Compound; Space group; Theory; Result
C26H46Si2; P-1; r²SCAN+rVV10 shifted to the HSE06 gap; "n (λ = 589 nm, E at 27° to a) 1.60; real part of the refractive index at 589 nm with the electric field 24° off the b axis 1.61; principal refractive index at 589 nm (axis inclined 37° to c) 1.74"
Bi2Cu2HfO4Se2; I4/mmm; r²SCAN shifted to the HSE06 gap+SOC; "refractive index perpendicular to the c axis at 589 nm 3.81; refractive index along the c axis at 589 nm 3.85"
HgSnCl2; R-3m; r²SCAN+rVV10 shifted to the HSE06 gap; "refractive index perpendicular to the c axis at 589 nm 2.45; refractive index along the c axis at 589 nm 2.36"
C13H12O5; P21; r²SCAN+rVV10 shifted to the HSE06 gap; "RI at 589 nm (along b) 1.65; principal refractive index at 589 nm (axis inclined 21° to c) 1.73; n (λ = 589 nm, E at 33° to a) 1.85"
Cs3 S6 Tb2 Tm1; C2/m; r²SCAN+rVV10 shifted to the HSE06 gap; "n(589 nm, E ⊥ ab) 2.23; RI at 589 nm (along b) 2.30; RI at 589 nm (along a) 2.30"
Br4 Cu1 Na1 Rb1; P-1; r²SCAN+rVV10 shifted to the HSE06 gap; "principal refractive index at 589 nm (axis inclined 26° to c) 1.66; real part of the refractive index at 589 nm with the electric field 44° off the b axis 1.91; refractive index at 589 nm for light polarized almost perpendicular to the bc plane 2.86"
C5H3AgBrNO3S; C2/c; r²SCAN+rVV10 shifted to the HSE06 gap; "RI at 589 nm (along b) 1.86; RI at 589 nm (along a) 1.88; n(589 nm, E ⊥ ab) 1.93"
MgTcF6; P-31c; r²SCAN shifted to the HSE06 gap; "refractive index perpendicular to the c axis at 589 nm 1.57; refractive index along the c axis at 589 nm 1.59"
Ca11AlP9; Iba2; r²SCAN shifted to the HSE06 gap; "RI at 589 nm (along a) 3.24; RI at 589 nm (along b) 3.32; refractive index along the c axis at 589 nm 3.32"
Ce2 O4 Se1 Si1; Pbcm; r²SCAN+U shifted to the HSE06 gap; "RI at 589 nm (along a) 2.16; RI at 589 nm (along b) 2.11; refractive index along the c axis at 589 nm 2.12"
Si1 Te3 Ti1; R-3; r²SCAN+rVV10 shifted to the HSE06 gap; "refractive index perpendicular to the c axis at 589 nm 3.36; refractive index along the c axis at 589 nm 3.44"
Cu1 Ga1 Se4 Sn1; I-4; r²SCAN+rVV10 shifted to the HSE06 gap; "refractive index perpendicular to the c axis at 589 nm 3.44; refractive index along the c axis at 589 nm 3.45"
Cu3 Na3 P2; R-3m; r²SCAN shifted to the HSE06 gap; "refractive index perpendicular to the c axis at 589 nm 5.06; refractive index along the c axis at 589 nm 3.14"
C11H15NO4; P2_1; r²SCAN+rVV10 shifted to the HSE06 gap; "RI at 589 nm (along b) 1.65; n (λ = 589 nm, E at 49° to a) 1.70; principal refractive index at 589 nm (axis inclined 40° to c) 1.80"
C9H4Cl6O4; P21; r²SCAN+rVV10 shifted to the HSE06 gap; "principal refractive index at 589 nm (axis inclined 30° to c) 1.67; RI at 589 nm (along b) 1.74; n (λ = 589 nm, E at 42° to a) 1.77"
ordered GdAgTe0.5Se1.5; Cm; r²SCAN+rVV10 shifted to the HSE06 gap; "real part of the refractive index at 589 nm with the electric field 7° off the b axis 3.36; n (λ = 589 nm, E at 27° to a) 3.42; principal refractive index at 589 nm (axis inclined 28° to c) 3.47"